DFT (LDA) gives the (010) facet of Hf3 In1 Ti2 in No. 65 (13.2 Å thick layer) (remark: doubtful: it includes the strain energy of another functional's geometry) an E_surf of 2.4 J m⁻².
mTASK gives the (100) facet of Mg1 Na2 Se4 Sn1 in No. 82 (10.3 Å thick layer) an IP of 6.2 eV.